Computed values

1. Al3PtWTi (No. 38), uniaxial [010] strain of -3%, laterally clamped: DFT (r2SCAN) lowest zone-center optical phonon frequency (negative if imaginary) 116.5 cm^-1
2. AgCuSrGeSSe3 (No. 1): hybrid DFT (HSE06) calculated direct gap Eg,dir 1.343 eV
3. ZrFe4Si3 (No. 123): HISS (remark: doubtful) calculated band gap Eg 1.08 eV
4. Tl3VSe4 (I-43m), +3% biaxial strain in the (111) plane: DFT (PBEsol) static εr 24.3
5. Ti2SnSe6 (No. 148): HSE06+D3(BJ) V/N 22.0 Å^3/atom
6. CuPdPtHf (No. 119), (001) plane strained biaxially by +2.4%: MACE-MPA-0 (machine-learned potential) (remark: without LO-TO splitting) maximum zone-center phonon frequency (no LO-TO splitting) 162 cm^-1
7. SnHfSe2Te2 (No. 12): rev-vdW-DF2 V/N 30.1 Å^3/atom
8. SrBaRb2I6 (No. 146): DFT (r2SCAN) harmonic mean of the directional hole effective masses 1.096 m₀, maximum zone-centre vibrational frequency of the computational cell 117.9 cm^-1
9. MnCu2SiSe4 (No. 42): DFT (PBEsol) harmonic mean of the directional hole effective masses 0.310 m₀, largest on-site spin moment 4.147 μ_B
10. Hf3CN2 (I4/mmm): DFT (PBEsol) elastic stiffness coefficient c33 594.3 GPa, elastic stiffness coefficient c44 168.6 GPa, Voigt-Reuss-Hill Poisson ratio ν_VRH 0.215, polycrystalline P-wave velocity 6.284 km/s, transverse acoustic velocity vT in polycrystalline form 3.787 km/s, Debye temperature derived from elastic moduli 550.3 K
11. BaNi3Zn2 (P6/mmm): MACE-MPA-0 (machine-learned potential) V/N 16.9 Å^3/atom
12. Rb2I2BrCl (No. 8), +2.25% shear, axes [001] and [010]: DFT (PBEsol) (remark: without LO-TO splitting) maximum zone-center phonon frequency (no LO-TO splitting) 186 cm^-1
13. Cs2K2ZnBiP (R3m): SevenNet-0 (machine-learned potential) GH 5.20 GPa, aggregate Young's modulus Y (VRH) 13.41 GPa, maximum zone-centre vibrational frequency of the computational cell 388.1 cm^-1, energy of mixing ΔE_mix (reference states: Cs2K2ZnP2 and Cs2K2ZnBi2, both in space group R-3m) -9.033 meV atom⁻¹, Voigt-Reuss-Hill Poisson ratio ν_VRH 0.289, polycrystalline P-wave velocity 2.307 km/s
14. GeSi3C6 (No. 8), under 15 GPa: DFT (PBEsol) lowest zone-center optical phonon frequency (negative if imaginary) 149.1 cm^-1
15. Na2FrAsS4 (No. 121): PET-MAD-S 1.6 (machine-learned potential) lowest zone-center optical phonon frequency (negative if imaginary) 29.12 cm^-1
16. Pt4SiGe3 (No. 25), with the lattice vectors of Sn4SiGe3: DFT (r2SCAN) D(E) averaged from about 0.2 eV below to about 0.2 eV above EF 0.901 states/eV per atom
17. MgSe (R3m), +2% uniaxial strain along [1-100]: PET-MAD-S 1.6 (machine-learned potential) V/N 26.6 Å^3/atom
18. hafnon (hafnium orthosilicate), (110) plane strained biaxially by +1%: SevenNet-l3i5 (machine-learned potential) strain-induced change in total energy 2.132 meV atom⁻¹, average of the two in-plane principal stresses (tension taken as positive) 3.103 GPa
19. Cd2OS (No. 156), under 1 GPa: hybrid DFT (HSE06) calculated direct gap Eg,dir 0.545 eV
20. BaSrLa4Zn2O10 (I422): hybrid DFT (HSE06) calculated direct gap Eg,dir 4.986 eV
21. VNaK2O8 (No. 121): DFT (r2SCAN) lowest zone-center optical phonon frequency (negative if imaginary) 57.58 cm^-1, mean electronic dielectric constant ε∞ 2.864, direction-averaged n(0) 1.692
22. rubidium tantalate (No. 148), with the lattice vectors of KTaO3: DD-RSH-CAM calculated band gap Eg 7.97 eV
23. AuSr2 (No. 58), (010) in-plane biaxial strain of +2.4%, no out-of-plane cell relaxation: r2SCAN+SOC D(E) averaged from about 0.2 eV below to about 0.2 eV above EF 0.597 states/eV per atom, strain-induced change in total energy 6.483 meV atom⁻¹, average of the two in-plane principal stresses (tension taken as positive) 0.994 GPa
24. CdRuSr2O6 (No. 12): hybrid DFT (HSE06) V/N 13.4 Å^3/atom
25. MoRh6Si (P4/mmm): DFT (PBEsol) bulk modulus B0 288 GPa
26. Ga3AgAs2Se2 (No. 115): CAM-B3LYP V/N 24.1 Å^3/atom
27. Sn3VS5Se3 (No. 6): vdW-DF-cx magnetic moment 0.04 Bohr magnetons per atom
28. Pt5Cr (No. 123): AM05 D(E) averaged from about 0.2 eV below to about 0.2 eV above EF 1.369 states/eV per atom, spin polarisation in the vicinity of the Fermi level 6.36 %, largest on-site spin moment 0.744 μ_B
29. FeRu2Hf3 (No. 123): DFT (r2SCAN) calculated band gap Eg 0.00 eV
30. NaK5O2Po (No. 123): DD-RSH-CAM calculated direct gap Eg,dir 2.604 eV
31. WMo (Fd-3m): DFT (r2SCAN) V/N 15.8 Å^3/atom
32. ZnHfO3 (R-3): DFT (r2SCAN) mean electronic dielectric constant ε∞ 4.328, direction-averaged n(0) 2.080, double refraction (ne − no) -0.121